Compound	Space group	Theory	Result
triclinic Pt2Pd4La9	P1, no. 1	SevenNet-l3i5 (machine-learned potential)	G_Hill 5.01 GPa; Young's modulus E in the Hill approximation 14.52 GPa; Γ-point frequency of the computational cell's topmost phonon branch 115.5 cm^-1; energy of mixing ΔE_mix (reference states: La3Pt2 and La3Pd2, both in space group R-3) -2.190 meV/atom; Poisson's ratio (Hill) 0.447; isotropic aggregate VP 2.554 km/s
InGa2Al2Sb5	Cm	PET-OMat-S (machine-learned potential)	G_Hill 24.95 GPa; Young's modulus E in the Hill approximation 62.81 GPa; Γ-point frequency of the computational cell's topmost phonon branch 301.5 cm^-1; energy of mixing ΔE_mix (reference states: In3Al2Sb5 and Ga3Al2Sb5, both in space group Imm2) 4.645 meV/atom; Poisson's ratio (Hill) 0.259; empirically estimated Vickers hardness 3.768 GPa
monoclinic ordered Zr0.5Ti0.5Si0.5Ge0.5	Pm, no. 6	PET-OMAD-S (machine-learned potential)	G_Hill 79.58 GPa; Young's modulus E in the Hill approximation 198.8 GPa
orthorhombic NiZrSi2	Pmn21, no. 31	PET-OMat-S (machine-learned potential)	G_Hill 63.51 GPa; Young's modulus E in the Hill approximation 165.4 GPa
orthorhombic Al4BAs5	Imm2, no. 44	SevenNet-0 (machine-learned potential)	G_Hill 33.34 GPa; Young's modulus E in the Hill approximation 86.49 GPa; Γ-point frequency of the computational cell's topmost phonon branch 565.8 cm^-1; Poisson's ratio (Hill) 0.297; empirically estimated Vickers hardness 5.034 GPa; isotropic aggregate VP 5.495 km/s
tetragonal Al4CuRu	I422, no. 97	PET-OMAD-S (machine-learned potential)	G_Hill 28.85 GPa; Young's modulus E in the Hill approximation 78.83 GPa; C11 133.3 GPa; C12 125.4 GPa; C13 50.18 GPa; C33 169.7 GPa
AlInGaSb3	P1	PET-OMAD-S (machine-learned potential)	G_Hill 22.42 GPa; Young's modulus E in the Hill approximation 57.75 GPa; Γ-point frequency of the computational cell's topmost phonon branch 298.9 cm^-1; energy of mixing ΔE_mix (reference states: In2GaSb3 and Al2GaSb3, both in space group Cc) 1.799 meV/atom; Poisson's ratio (Hill) 0.288; empirically estimated Vickers hardness 3.385 GPa
orthorhombic Ni2CoTiSi2	Pmc21, no. 26	PET-OMat-S (machine-learned potential)	G_Hill 49.83 GPa; Young's modulus E in the Hill approximation 136.2 GPa